Within HSE06, the Sb_Sn–N_O complex in cassiterite (SnO2) (charge +1, spin 1/2, about Cs symmetry, nucleus: Sn with 5 O at 2.04 to 2.13 Å and 1 N at 2.14 Å, 2.14 Å from the atom with the most spin) is found to have a spin density integrated over the atom's Voronoi cell of -0.006 electrons, a s-orbital spin population in the atom's PAW sphere of -0.007 electrons, a l = 1 component of the spin population in the atom's PAW sphere of -0.008 electrons, a d contribution to the site's PAW-sphere spin magnetisation of 0.001 electrons and an atomic f spin population ρf (PAW sphere) of 0.003 electrons.
The H_i–Ta_Zr complex in monoclinic ZrO2 (charge +1, spin 1/2, about C1 symmetry, nucleus: Zr with 7 O at 2.05 to 2.25 Å, 3.4 Å from the atom with the most spin) was studied in PBEsol on HSE06 geometries (remark: this charge is never the stable one), where its spin density integrated over the atom's Voronoi cell equals 0.034 electrons.
The Mn_Al defect in 2H-AlN (charge 0, spin 2, about C3v symmetry, nucleus: Mn with 4 N at 1.91 to 1.99 Å, part of the defect and with the most spin) was studied in DD-PBE0 on HSE06 geometries, where its spin density integrated over the atom's Voronoi cell equals 3.763 electrons.
The Pd_Ti defect in rutile (TiO2) (charge -2, spin 1, about D2h symmetry, nucleus: Ti with 6 O at 1.86 to 2.03 Å, 3.53 Å from the atom with the most spin, mean of 4 alike) was studied in PBEsol on HSE06 geometries, where its spin density integrated over the atom's Voronoi cell equals 0.037 electrons.
Sc on Si's site in 3C-SiC (space group F-43m) (3C polytype, charge 0, spin 1/2, about C3v symmetry, nucleus: Si with 4 C at 1.88 to 1.89 Å, 3.3 Å from the atom with the most spin, mean of 3 alike) was studied in PBEsol on HSE06 geometries, where its spin density integrated over the atom's Voronoi cell equals 0.000 electrons.
C on Si's site next to Mg on Si's site in β-Si3N4 (space group P63/m) (charge -1, spin 1/2, about C1 symmetry, nucleus: Si with 4 N at 1.68 to 1.75 Å, 3.24 Å from the atom with the most spin) was studied in HSE06, where its spin density integrated over the atom's Voronoi cell equals 0.004 electrons, its s-orbital spin population in the atom's PAW sphere equals -0.001 electrons, its l = 1 component of the spin population in the atom's PAW sphere equals -0.001 electrons and its d contribution to the site's PAW-sphere spin magnetisation equals 0.004 electrons.
The Zr_Al–Y_Al complex in alpha-Al2O3 (space group R-3c, no. 167) (charge 0, spin 1/2, about C3 symmetry, nucleus: Y with 6 O at 2.08 to 2.28 Å, part of the defect, 2.86 Å from the atom with the most spin) was studied in HSE06, where its spin density integrated over the atom's Voronoi cell equals 0.102 electrons, its s-orbital spin population in the atom's PAW sphere equals 0.003 electrons, its l = 1 component of the spin population in the atom's PAW sphere equals 0.007 electrons, its d contribution to the site's PAW-sphere spin magnetisation equals 0.111 electrons and its atomic f spin population ρf (PAW sphere) equals 0.012 electrons.
The Y_Hf–N_O complex in m-HfO2 (charge -1, spin 1/2, on the O site with 4 Hf at a mean 2.20 Å, about C1 symmetry, nucleus: Y with 6 O at 2.14 to 2.32 Å and 1 N at 2.45 Å, part of the defect, 2.45 Å from the atom with the most spin) was studied in r2SCAN on HSE06 geometries (remark: this charge is never the stable one), where its spin density integrated over the atom's Voronoi cell equals 0.032 electrons.